Simulation summary

[r²SCAN with a full core hole] a-GaZnO (Ga:Zn = 1:2), O atom (neighbours Ga at 1.84 Å (which has 4 O), Zn at 1.87 Å (4 O), Zn at 1.99 Å (4 O); 2.63 Å from the defect) at an O vacancy (charge +2; the missing O was bonded to 1 Ga and 2 Zn; nearest metals Zn at 2.1 Å, Ga at 2.5 Å, Zn at 2.5 Å, Ga at 2.6 Å and Ga at 3.7 Å) (remark: such values missed their lab check; a learned potential made the glass): ΔE_onset (O K-edge XAS, relative to the same atom without the defect) = 0.11 eV, change in oxygen K-edge X-ray absorption centroid energy from that of the same atom without the defect = -0.10 eV
[r²SCAN with a full core hole] amorphous phase of In-Ga-Zn-O with 1:3:6 cation stoichiometry, O atom (of a hydroxyl; neighbours Ga at 1.86 Å (which has 4 O), Zn at 1.97 Å (4 O); H at 1.018 Å; 1.02 Å from the defect) at interstitial H (charge +1; as a hydroxyl; nearest metals Ga at 2.2 Å, Zn at 2.3 Å, Zn at 2.3 Å, Zn at 2.7 Å and Zn at 2.8 Å) (remark: such values missed their lab check; a learned potential made the glass; includes a lasting rearrangement of the glass): ΔE_onset (O K-edge XAS, relative to the same atom without the defect) = 1.45 eV, change in oxygen K-edge X-ray absorption centroid energy from that of the same atom without the defect = 1.10 eV
[r²SCAN with half a core hole] a-InGaO (In:Ga = 1:5), O atom (neighbours Ga at 1.87 Å (which has 4 O), Ga at 1.97 Å (4 O), In at 2.27 Å (5 O), In at 2.47 Å (6 O); 1.48 Å from the defect) at an O vacancy (charge +2; the missing O was bonded to 3 Ga; nearest metals Ga at 1.6 Å, Ga at 2.0 Å, Ga at 2.1 Å, In at 2.9 Å and Ga at 3.6 Å) (remark: such values missed their lab check; a learned potential made the glass): ΔE_onset (O K-edge XAS, relative to the same atom without the defect) = 0.27 eV, change in oxygen K-edge X-ray absorption centroid energy from that of the same atom without the defect = -0.35 eV
[LAK with a full core hole on r²SCAN geometries] InGaZnO₄ (amorphous, low density, 5.53 g/cm³), O atom (neighbours Ga at 1.85 Å (which has 4 O), Zn at 2.06 Å (5 O), In at 2.18 Å (5 O); 1.74 Å from the defect) at an O vacancy (charge +2; the missing O was bonded to 2 In and 2 Zn; nearest metals In at 2.0 Å, Zn at 2.5 Å, In at 2.6 Å, Zn at 3.1 Å and Zn at 3.3 Å) (remark: such values missed their lab check; a learned potential made the glass; includes a lasting rearrangement of the glass): ΔE_onset (O K-edge XAS, relative to the same atom without the defect) = -0.54 eV, change in oxygen K-edge X-ray absorption centroid energy from that of the same atom without the defect = -0.27 eV
[r²SCAN with half a core hole] amorphous In-Ga oxide (In:Ga = 1:2), O atom (of a hydroxyl; neighbours Ga at 1.85 Å (which has 4 O), In at 2.35 Å (6 O), In at 2.49 Å (6 O); H at 1.013 Å; 1.01 Å from the defect) at interstitial H (charge +1; as a hydroxyl; nearest metals Ga at 2.4 Å, In at 2.8 Å, Ga at 2.8 Å, In at 3.0 Å and Ga at 3.1 Å) (remark: such values missed their lab check; a learned potential made the glass): ΔE_onset (O K-edge XAS, relative to the same atom without the defect) = 2.04 eV, change in oxygen K-edge X-ray absorption centroid energy from that of the same atom without the defect = 1.47 eV
[r²SCAN with half a core hole] amorphous phase of In-Ga-Zn-O with 3:1:1 cation stoichiometry, O atom (of a hydroxyl; neighbours In at 2.23 Å (which has 6 O), In at 2.24 Å (6 O), Zn at 2.34 Å (6 O); H at 0.974 Å; 0.97 Å from the defect) at interstitial H (charge +1; as a hydroxyl; nearest metals In at 2.4 Å, Zn at 2.5 Å, Zn at 2.6 Å, In at 2.6 Å and In at 2.6 Å) (remark: such values missed their lab check; a learned potential made the glass): ΔE_onset (O K-edge XAS, relative to the same atom without the defect) = 1.99 eV, change in oxygen K-edge X-ray absorption centroid energy from that of the same atom without the defect = 1.31 eV
[r²SCAN with a full core hole] amorphous phase of In-Ga-Zn-O with 1:4:1 cation stoichiometry, O atom (of a hydroxyl; neighbours Ga at 1.84 Å (which has 5 O), Zn at 1.93 Å (4 O); H at 0.993 Å; 0.99 Å from the defect) at interstitial H (charge +1; as a hydroxyl; nearest metals Zn at 2.5 Å, Ga at 2.5 Å, Ga at 2.6 Å, Zn at 2.6 Å and Ga at 2.7 Å) (remark: such values missed their lab check; a learned potential made the glass): ΔE_onset (O K-edge XAS, relative to the same atom without the defect) = 1.80 eV, change in oxygen K-edge X-ray absorption centroid energy from that of the same atom without the defect = 1.44 eV
[LAK with a full core hole on r²SCAN geometries] amorphous phase of In-Ga-Zn-O with 3:2:1 cation stoichiometry, O atom (neighbours In at 2.18 Å (which has 5 O), In at 2.26 Å (6 O), In at 2.28 Å (6 O), In at 2.32 Å (5 O); 2.53 Å from the defect) at an O vacancy (charge +2; the missing O was bonded to 4 In; nearest metals In at 2.3 Å, In at 2.4 Å, In at 2.6 Å, In at 2.7 Å and Ga at 3.3 Å) (remark: such values missed their lab check; a learned potential made the glass; the structure isn't a minimum in HSE06): ΔE_onset (O K-edge XAS, relative to the same atom without the defect) = -0.21 eV, change in oxygen K-edge X-ray absorption centroid energy from that of the same atom without the defect = 0.03 eV
[LAK with a full core hole on r²SCAN geometries] a-InGaO (In:Ga = 2:1), O atom (of a hydroxyl; neighbours In at 2.12 Å (which has 6 O), In at 2.17 Å (6 O), In at 2.34 Å (6 O); H at 0.998 Å; 1.0 Å from the defect) at interstitial H (charge +1; as a hydroxyl; nearest metals In at 2.4 Å, In at 2.4 Å, In at 2.7 Å, Ga at 2.7 Å and Ga at 2.9 Å) (remark: such values missed their lab check; a learned potential made the glass): ΔE_onset (O K-edge XAS, relative to the same atom without the defect) = 2.21 eV, change in oxygen K-edge X-ray absorption centroid energy from that of the same atom without the defect = 1.14 eV
[r²SCAN with a full core hole] amorphous Ga-Zn oxide (Ga:Zn = 5:1), O atom (neighbours Ga at 1.85 Å (which has 4 O), Ga at 1.87 Å (4 O), Ga at 2.03 Å (4 O); 2.97 Å from the defect) at an O vacancy (charge +2; the missing O was bonded to 3 Ga and 1 Zn; nearest metals Ga at 1.9 Å, Zn at 2.4 Å, Ga at 2.4 Å, Ga at 2.5 Å and Ga at 3.2 Å) (remark: such values missed their lab check; a learned potential made the glass): ΔE_onset (O K-edge XAS, relative to the same atom without the defect) = 0.55 eV, change in oxygen K-edge X-ray absorption centroid energy from that of the same atom without the defect = 0.67 eV
[r²SCAN with half a core hole] a-GaZnO (Ga:Zn = 1:1), O atom (neighbours Ga at 1.88 Å (which has 4 O), Zn at 2.01 Å (4 O), Zn at 2.04 Å (4 O), Zn at 2.07 Å (4 O); 3.14 Å from the defect) at an O vacancy (charge +2; the missing O was bonded to 2 Ga and 1 Zn; nearest metals Ga at 3.0 Å, Zn at 3.0 Å, Ga at 3.0 Å, Ga at 3.0 Å and Ga at 3.7 Å) (remark: such values missed their lab check; a learned potential made the glass; includes a lasting rearrangement of the glass): ΔE_onset (O K-edge XAS, relative to the same atom without the defect) = 1.02 eV, change in oxygen K-edge X-ray absorption centroid energy from that of the same atom without the defect = 0.25 eV
[LAK with a full core hole on r²SCAN geometries] a-InZnO (In:Zn = 1:5), O atom (of a hydroxyl; neighbours Zn at 1.99 Å (which has 4 O), Zn at 2.07 Å (4 O), In at 2.17 Å (5 O); H at 1.022 Å; 1.02 Å from the defect) at interstitial H (charge +1; as a hydroxyl; nearest metals Zn at 2.4 Å, Zn at 2.5 Å, Zn at 2.5 Å, Zn at 2.6 Å and In at 2.7 Å) (remark: such values missed their lab check; a learned potential made the glass): ΔE_onset (O K-edge XAS, relative to the same atom without the defect) = 1.61 eV, change in oxygen K-edge X-ray absorption centroid energy from that of the same atom without the defect = 1.29 eV
[r²SCAN with half a core hole] a-InZnO (In:Zn = 1:3), O atom (neighbours Zn at 1.89 Å (which has 3 O), Zn at 1.95 Å (4 O), Zn at 1.97 Å (5 O), In at 2.14 Å (5 O); 2.17 Å from the defect) at an O vacancy (charge 0; the missing O was bonded to 1 In and 3 Zn; nearest metals In at 1.7 Å, Zn at 1.8 Å, Zn at 2.1 Å, Zn at 2.5 Å and In at 3.3 Å) (remark: such values missed their lab check; a learned potential made the glass; it may ionize in a larger cell): ΔE_onset (O K-edge XAS, relative to the same atom without the defect) = 0.13 eV, change in oxygen K-edge X-ray absorption centroid energy from that of the same atom without the defect = 0.02 eV